DFT results

We ran DFT (PBEsol) on the (110) surface plane of TiIrZnGa [F$\bar{4}$3m] (slab thickness = 12.9 Å) and found that its surface energy γ is 1.72 J/m².

We ran WC on the (001) surface plane of MoCo$_2$ [Cmcm] (slab thickness = 10.2 Å) (remark: doubtful: it includes the strain energy of another functional's geometry) and found that its surface energy γ is 3.06 J/m².

When the (100) surface of BaMnFeAs2 [I-4m2] (3.9 Å film) is calculated with DFT (PBEsol), the electronic DOS in a window of about ±0.2 eV centered on the Fermi energy is 0.669 states/eV per atom, the spin polarization around the Fermi energy is -36.93 % and the maximum local spin moment is 3.233 μB.

When Ta substituting for Hf (site 2 of 2) in Hf3Ti2N5 [I4/mmm] (1 in 15) is calculated with DFT (r2SCAN), the electronic DOS in a window of about ±0.4 eV centered on the Fermi energy is 0.383 states/eV per atom.

We ran DFT (r2SCAN) on the (101) surface plane of Nb$_2$Co$_2$In [P4/mbm] (slab thickness = 8.4 Å) and found that its electronic DOS in a window of about ±0.2 eV centered on the Fermi energy is 0.799 states/eV per atom.

When Ta substituting for Sc (next to 4 In and 8 Sc) in Sc6InGa [P4/mmm] (1 in 24) is calculated with PET-MAD-S 1.6 (machine-learned potential), the substitution energy E$_{sub}$ is 1.02 eV.

We ran DFT (r2SCAN) on C substituting for N (next to 2 Sc and 4 Y) in Y3Sc2InN6 [P2/m] (1 in 12) (remark: doubtful: the k-mesh, or the interpolation on it, may be too coarse) and found that its net μ$_{spin}$ per cell is 0.259 μB and its maximum local spin moment is 0.136 μB.

When an ultrathin sheet of TaSn$_3$S$_6$Se$_2$ is calculated with HSEsol, the electronic DOS in a window of about ±0.4 eV centered on the Fermi energy is 0.125 states/eV per atom.

When TaPd$_6$Al [P4/mmm] is calculated with DFT (LDA), the electronic DOS in a window of about ±0.4 eV centered on the Fermi energy is 0.219 states/eV per atom.

When YZr$_2$Ga [Cmcm] is calculated with DFT (r2SCAN), the ΔH$_f$ is -0.38 eV per atom.

We ran DFT (PBEsol) on the (100) surface plane of U$_2$SbN$_2$ [I4/mmm] (slab thickness = 7.6 Å) and found that its WF is 3.61 eV.

We ran DFT (r2SCAN) on the point defect Zn$_\text{Mg}^{0}$ in MgCdZnO$_3$ [P$\bar{4}$m2] (48-atom supercell, referenced to the pure elements) and found that its formation enthalpy is 2.44 eV.

We ran hybrid DFT (HSE06) on a neutral Ag vacancy in Y3Ag2Si4 [C2/m] (27-atom cell) and found that its electronic DOS in a window of about ±0.4 eV centered on the Fermi energy is 0.281 states/eV per atom.

When Si substituting for As (site 3 of 5) in Al2B4PAs5 [Cm] (1 in 15) is calculated with hybrid DFT (HSE06), the calculated widest DOS gap near the Fermi level E$_F$ is 0.897 eV and the calculated E$_{LUMO}$ − E$_{HOMO}$ is 0.000 eV.

When the (11$\bar{2}$0) surface plane of TaMoSi$_2$C$_4$ [P3m1] (slab thickness = 6.3 Å) is calculated with r2SCAN+SOC, the WF is 4.47 eV.

When an ultrathin sheet of ordered Hf$_{0.75}$Ti$_{0.25}$S$_{1.25}$Se$_{0.75}$ [Cm] (1L nanosheet) is calculated with mBEEF, the electron affinity (EA) is 5.58 eV.